First-principles data

DFT (PBEsol) predicts that Sn2GePb5 (No. 35) (biaxially strained by +3% in the (001) plane, cell otherwise fixed) has a density of states within about 0.2 eV of the Fermi level of 0.263 states/eV per atom, an energy relative to the unstrained cell of 14.59 meV/atom and a mean in-plane stress, positive in tension of 1.945 GPa.

r2SCAN meta-GGA predicts that W5Mo4 (No. 139) ((100)-plane biaxial strain: -2%) has a density of states within about 0.2 eV of the Fermi level of 0.464 states/eV per atom, an energy relative to the unstrained cell of 24.42 meV/atom and a mean in-plane stress, positive in tension of -12.60 GPa.